Calculated properties

ordered Ge0.25Si0.75 in R-3m, no. 166 | the study of doping limits (r²SCAN, against HSE06's band edges) | p-type doping limit above the valence-band top -1.53 eV | n-type doping limit below the conduction-band bottom -1.27 eV
Cd3In3As2PSe3 in P3m1, no. 156 | the study of doping limits (r²SCAN, against HSE06's band edges) | p-type doping limit above the valence-band top 0.29 eV | n-type doping limit below the conduction-band bottom -0.69 eV
ordered HfTe0.5S1.5 in R-3m, no. 166 | the study of doping limits (r²SCAN+rVV10, against HSE06's band edges) | p-type doping limit above the valence-band top -0.04 eV | n-type doping limit below the conduction-band bottom -1.25 eV
WP8O14 in R-3m | the study of doping limits (r²SCAN+rVV10, against HSE06's band edges) | p-type doping limit above the valence-band top -0.06 eV
DyScS3 in Pnma | the study of doping limits (r²SCAN+rVV10, against HSE06's band edges) | p-type doping limit above the valence-band top -0.25 eV | n-type doping limit below the conduction-band bottom 0.21 eV
PbMg2O4 in P4122, no. 91 | the study of doping limits (r²SCAN, against HSE06's band edges) | p-type doping limit above the valence-band top 1.36 eV | n-type doping limit below the conduction-band bottom -0.12 eV
Pr4O5Te in P-3m1, no. 164 | the study of doping limits (r²SCAN, against HSE06's band edges) | p-type doping limit above the valence-band top -0.79 eV | n-type doping limit below the conduction-band bottom -0.37 eV
ordered MgTe0.2Se0.4S0.4 in I-4m2, no. 119 | the study of doping limits (r²SCAN+rVV10, against HSE06's band edges) | p-type doping limit above the valence-band top 0.07 eV | n-type doping limit below the conduction-band bottom -0.66 eV | higher doping limit 0.07 eV
SrLu2S4 in Pnma, no. 62 | the study of doping limits (r²SCAN+rVV10, against HSE06's band edges) | p-type doping limit above the valence-band top -0.22 eV | n-type doping limit below the conduction-band bottom -0.81 eV | higher doping limit -0.22 eV
B2AsP in I-42d, no. 122 | the study of doping limits (r²SCAN, against HSE06's band edges) | p-type doping limit above the valence-band top -0.95 eV | n-type doping limit below the conduction-band bottom -0.34 eV
YAgTe2 in P-421m, no. 113 | the study of doping limits (r²SCAN+rVV10, against HSE06's band edges) | p-type doping limit above the valence-band top -0.11 eV | n-type doping limit below the conduction-band bottom 0.57 eV | lower doping limit -0.11 eV
Tl3TaO4 in Imm2 | the study of doping limits (r²SCAN, against HSE06's band edges) | p-type doping limit above the valence-band top 1.05 eV
Tl2(CN2)3 in R-3c | the study of doping limits (r²SCAN, against HSE06's band edges) | p-type doping limit above the valence-band top 2.10 eV
TlLuO2 in R-3m | the study of doping limits (r²SCAN, against HSE06's band edges) | p-type doping limit above the valence-band top 0.41 eV
Sn2SeS in Pmc21 | the study of doping limits (r²SCAN+rVV10, against HSE06's band edges) | p-type doping limit above the valence-band top -0.56 eV | n-type doping limit below the conduction-band bottom 0.02 eV
Cs3BP2 in C2/c | the study of doping limits (r²SCAN, against HSE06's band edges) | p-type doping limit above the valence-band top 0.14 eV | n-type doping limit below the conduction-band bottom -0.08 eV